Simulation summary

amorphous Ga-Zn oxide (Ga:Zn = 1:5), Zn atom (bonded to 4 O; 3.59 Å from the defect) at interstitial H (charge -1; as H on metal; nearest metals Zn at 1.6 Å, Ga at 1.7 Å, Ga at 3.1 Å, Zn at 3.2 Å and Zn at 3.4 Å)
functional: r2SCAN
remark: such values missed their lab check; a learned potential made the glass; usually not the lowest form at this charge
quadrupole coupling C_Q of ⁶⁷Zn: 24.9 MHz
field-gradient asymmetry η: 0.87

amorphous In-Ga-Zn-O (In:Ga:Zn = 1:1:4), Zn atom (bonded to 5 O; 3.60 Å from the defect) at interstitial H (charge -1; as H on metal; nearest metals Zn at 1.6 Å, Ga at 2.2 Å, Ga at 2.6 Å, Ga at 3.0 Å and Zn at 3.1 Å)
functional: HSE06 on r2SCAN geometries
remark: such values missed their lab check; a learned potential made the glass; usually not the lowest form at this charge; includes a lasting rearrangement of the glass
quadrupole coupling C_Q of ⁶⁷Zn: 18.2 MHz

amorphous ternary oxide containing indium and zinc in a mole ratio of 2 to 1, Zn atom (bonded to 4 O; to 5 O without the defect; 2.64 Å from the defect) at interstitial H (charge -1; as H on metal; nearest metals In at 1.8 Å, In at 1.9 Å, Zn at 2.6 Å, In at 3.2 Å and Zn at 3.5 Å)
functional: r2SCAN
remark: such values missed their lab check; a learned potential made the glass; usually not the lowest form at this charge
quadrupole coupling C_Q of ⁶⁷Zn: 22.0 MHz
field-gradient asymmetry η: 0.80

amorphous In-Ga-Zn oxide (In:Ga:Zn = 2:1:3), Zn atom (bonded to 4 O; 3.31 Å from the defect) at an O vacancy holding one H (charge -1; as H on metal; the missing O was bonded to 1 Ga and 3 Zn; nearest metals Ga at 1.8 Å, Zn at 1.9 Å, Zn at 2.5 Å, Zn at 2.9 Å and Zn at 3.3 Å)
functional: HSE06 on r2SCAN geometries
remark: such values missed their lab check; a learned potential made the glass; it may ionize in a larger cell; metals trap two of the electrons, and in HSE06 such forms are almost never as stable as charge +1; the sign means little, as η is near 1
quadrupole coupling C_Q of ⁶⁷Zn: 18.3 MHz

amorphous In-Zn oxide (In:Zn = 1:1), Zn atom (bonded to 3 O and 1 H; to 4 O without the defect; 1.98 Å from the defect) at an O vacancy holding one H (charge +1; as H on metal; the missing O was bonded to 1 In and 3 Zn; nearest metals In at 1.8 Å, Zn at 2.1 Å, Zn at 2.3 Å, Zn at 3.1 Å and Zn at 3.3 Å)
functional: LAK on r2SCAN geometries
remark: such values missed their lab check; a learned potential made the glass; includes a lasting rearrangement of the glass
quadrupole coupling C_Q of ⁶⁷Zn: -37.4 MHz

amorphous ternary oxide containing indium and zinc in a mole ratio of 1 to 5, Zn atom (bonded to 4 O at 1.93 to 2.03 Å), undefected host, quenched structure no. 6
functional: HSE06 on r2SCAN geometries
remark: such values missed their lab check; a learned potential made the glass
quadrupole coupling C_Q of ⁶⁷Zn: 12.6 MHz

amorphous In-Ga-Zn-O (In:Ga:Zn = 3:1:1), Zn atom (neighbours O at 1.92, 1.98 and 1.99 Å; H at 1.63 Å; nearest metal In at 3.15 Å; 1.63 Å from the defect) at interstitial H (charge -1; as H on metal; nearest metals Zn at 1.6 Å, In at 1.9 Å, In at 2.3 Å, Zn at 3.0 Å and Zn at 3.5 Å)
functional: HSE06 on r2SCAN geometries
remark: such values missed their lab check; a learned potential made the glass; usually not the lowest form at this charge
quadrupole coupling C_Q of ⁶⁷Zn: 17.3 MHz
field-gradient asymmetry η: 0.54

amorphous ternary oxide containing indium and zinc in a mole ratio of 1 to 2, Zn atom (bonded to 4 O; 3.97 Å from the defect) at an O vacancy holding one H (charge +1; as H on metal; the missing O was bonded to 4 Zn; nearest metals Zn at 1.8 Å, Zn at 1.8 Å, Zn at 2.0 Å, Zn at 2.4 Å and Zn at 3.1 Å)
functional: r2SCAN
remark: such values missed their lab check; a learned potential made the glass
quadrupole coupling C_Q of ⁶⁷Zn: 16.1 MHz
field-gradient asymmetry η: 0.89